| formula | symmetry | system | functional | result |
|---|---|---|---|---|
| WV2C3 | Cm | - | GGA-PBEsol | compression modulus 333 GPa |
| ZnAl₂Te₄ | P4̄2m | - | DD-r2SCANH | calculated direct gap E_g,dir 2.639 eV |
| Na₂TlPSe₄ | I4̄2m | - | r²SCAN | electron effective mass 2.37 m0 |
| Pt3Si2 | R-3m | - | GGA-PBEsol | E_f -0.45 eV/atom |
| Sc3InO | Pm-3m | - | r2SCAN-L | DOS near E_F (about ±0.2 eV) 0.696 states/eV per atom |
| Mn₂PtGe | P4/mmm | uniaxially strained by -1.2% along [100] | GGA-PBEsol | volume per atom 13.1 A^3/atom |
| GaNbO₄ | F4̄3m | - | HSE | calculated direct gap E_g,dir 6.576 eV |
| W2AlC | P63/mmc | - | TM | volume per atom 13.1 A^3/atom |
| Ag₆InSb | P6̄m2 | - | r²SCAN | E_f 0.01 eV/atom |
| GaBiSe₄ | Cmmm | - | DFT-LDA | volume per atom 26.4 A^3/atom |
| ScAu₄ | I4/m | - | r²SCAN | unit-cell edge length a 6.613 Å; unit-cell edge length c 4.050 Å; D_calc 15.62 g/cm³; average nearest-neighbor distance ⟨d_NN⟩ 2.888 Å; Sc–neighbour distance averaged over the 12 closest atoms 2.919 Å |
| Ca2PdZn2 | Immm | - | HSE | DOS near E_F (about ±0.2 eV) 0.476 states/eV per atom |